Crystal  Space group  Case  Functional  Result
AuHg2InS4  Pmn2_1, orthorhombic  -  r2SCANh+SOC  theoretical Eg (direct) 1.702 eV
ZrTaSn2S8  P2/m  +1.2% biaxial strain in the (100) plane  r2SCAN+D3(BJ)  unit-cell edge length a 8.578 angstrom; unit-cell edge length b 3.626 angstrom; length of lattice vector c 8.833 angstrom; mass per unit volume 4.649 g/cm3; average nearest-neighbor distance 2.517 angstrom; minimum first-shell distance around Ta 2.443 angstrom